crystal  case  functional  remark  result
CHC on CO-precovered Rh(111) (6.0 CO/nm²)  simulation cell of 1.01 nm² in the surface plane  rev-vdW-DF2  -  net adsorbate charge (Bader partitioning of the electron density) -0.41 e; ΔΦ_ads -0.36 eV; largest harmonic frequency of the adsorbed species 3064 cm^-1
atomic Mo adsorbed on Mo(110) precovered with 10.7 F per nm²  1.12 nm² cell  rev-vdW-DF2  the layer rearranges into a higher form than its reference, and a lower one may exist; the layer has a lower arrangement that the search missed  net adsorbate charge (Bader partitioning of the electron density) 0.04 e; ΔΦ_ads -0.16 eV; largest harmonic frequency of the adsorbed species 240 cm^-1
AlEt3 adsorbed on bare monoclinic HfO2(-111)  coverage 0.76 per nm², intact  r2SCAN+rVV10  -  Bader net charge on the adsorbed molecule or its fragments 0.11 e; adsorbate-induced shift of the vacuum level -0.06 eV
NH₂ surface species on a Mo₃Si(110) slab with silicon termination  -  rev-vdW-DF2  -  net adsorbate charge (Bader partitioning of the electron density) -0.69 e; adsorbate-induced work function change, one adsorbate per 1.35 nm² -0.32 eV; largest harmonic frequency of the adsorbed species 3437 cm^-1
acetic acid adsorbed on Si(111), with one CH3 on each top Si atom  molecular adsorption, coverage 0.87 nm⁻²  r2SCAN+rVV10  -  Bader net charge on the adsorbed molecule or its fragments -0.01 e; adsorbate-induced shift of the vacuum level -0.10 eV
HCO on Ni-terminated δ-Ni₂Si(100), indexed with b < a < c  -  rev-vdW-DF2  -  net adsorbate charge (Bader partitioning of the electron density) -0.37 e; adsorbate-induced work function change, one adsorbate per 1.05 nm² -0.06 eV; largest harmonic frequency of the adsorbed species 2770 cm^-1
CH₃CHNHCH₃(ads) on CoSi₂(110) with Co/Si termination  -  rev-vdW-DF2  -  net adsorbate charge (Bader partitioning of the electron density) -0.67 e; adsorbate-induced work function change, one adsorbate per 1.21 nm² -0.89 eV; largest harmonic frequency of the adsorbed species 3175 cm^-1
Mo(PF₃) adsorbate on the mixed molybdenum/nitrogen termination of beta-Mo₂N(001)  -  rev-vdW-DF2  -  net adsorbate charge (Bader partitioning of the electron density) -0.21 e; adsorbate-induced work function change, one adsorbate per 1.08 nm² 0.48 eV; largest harmonic frequency of the adsorbed species 759 cm^-1
Si(CH₃)₃ on Ni(111)  -  rev-vdW-DF2  -  net adsorbate charge (Bader partitioning of the electron density) 0.10 e; adsorbate-induced work function change, one adsorbate per 0.85 nm² -0.61 eV; largest harmonic frequency of the adsorbed species 3015 cm^-1
C₂H₄ on NH-covered TiN(111) (θ = 1 ML NH, next-layer N sites)  molecular adsorption, coverage 1.08 nm⁻²  r2SCAN+rVV10  an idealized termination  Bader net charge on the adsorbed molecule or its fragments 0.00 e; change in work function on adsorption (ΔΦ) 0.01 eV
CHCHC on Ir(211)  -  rev-vdW-DF2  -  net adsorbate charge (Bader partitioning of the electron density) -0.50 e; adsorbate-induced work function change, one adsorbate per 1.09 nm² -0.38 eV; largest harmonic frequency of the adsorbed species 3033 cm^-1
CH₂OH(ads) on RhAl(110) with Al/Rh termination  -  rev-vdW-DF2  -  net adsorbate charge (Bader partitioning of the electron density) -0.41 e; adsorbate-induced work function change, one adsorbate per 1.01 nm² -0.57 eV; largest harmonic frequency of the adsorbed species 3582 cm^-1